First-principles data

- C₁₆H₂₀N₂O (No. 5): r2SCAN+rVV10 C 2p PDOS per atom integrated over occupied states 2.9, barycentre of the filled part of the C 2p band referenced to the valence band edge E_v -4.86 eV, H 1s PDOS per atom integrated over occupied states 0.7, barycentre of the filled part of the H 1s band referenced to the valence band edge E_v -5.81 eV, O 2p PDOS per atom integrated over occupied states 4.7, barycentre of the filled part of the O 2p band referenced to the valence band edge E_v -3.29 eV
- Ba(BrO₃)₂·H₂O (No. 15): DFT-r2SCAN r2SCAN band gap before spin-orbit correction 4.82 eV
- MgPd₅P₂ (No. 71): DFT-r2SCAN modulus of rigidity 25.2 GPa, Young's modulus 71.0 GPa, ν 0.41, theoretical density 8.14 g/cm^3, B 125 GPa, universal anisotropy index (5G_V/G_R + K_V/K_R − 6) 2.8
- La₄Rh₇Sb₆ (No. 229): DFT-r2SCAN wavelength of the dip in reflectivity 510 nm, dip reflectance 38 %